First-principles data

A Zn atom (with a share of the trapped electrons; neighbours O at 1.93 and 1.96 Å; nearest metal In at 2.60 Å; 1.67 Å from the defect) at an O vacancy (charge 0; the missing O was bonded to 1 In, 1 Ga and 1 Zn; nearest metals Zn at 1.7 Å, In at 1.7 Å, Ga at 2.8 Å, In at 3.1 Å and Ga at 3.3 Å) in amorphous InGaZnO4 of low density (5.24 g/cm³) was studied in r2SCAN meta-GGA (remark: such values missed their lab check; a learned potential made the glass), where its C_Q(⁶⁷Zn) equals 43.5 MHz and its EFG asymmetry parameter η equals 0.25.